Simulation summary

Q: What does r2SCAN meta-GGA give for YBO$_3$ [P2$_1$2$_1$2$_1$, #19]?
A: The ρ$_{calc}$ is 4.81 g/cm^3, the E$_{compound}$ − E$_{competing}$ phases is 89 meV atom⁻¹ and the cohesive energy E$_c$ is 7.06 eV/atom.

Task: estimate the r2SCAN+U result for CrV$_2$O$_6$ [P4$_2$nm, #102].
Answer: ρ$_{calc}$ 4.73 g/cm^3

Q: What does r2SCAN meta-GGA give for Co$_3$V$_3$O$_8$ [R$\bar{3}$m, #166]?
A: The ρ$_{calc}$ is 5.24 g/cm^3, the E$_{compound}$ − E$_{competing}$ phases is 5 meV atom⁻¹, the cohesive energy E$_c$ is 5.68 eV/atom and the electronic DOS g(E$_F$) is 0.26 per eV per atom.

Q: What does r2SCAN meta-GGA give for TlPb$_2$Bi [I$\bar{4}$m2, #119]?
A: The ρ$_{calc}$ is 10.96 g/cm^3, the cohesive energy E$_c$ is 2.49 eV/atom and the electronic DOS g(E$_F$) is 0.47 per eV per atom.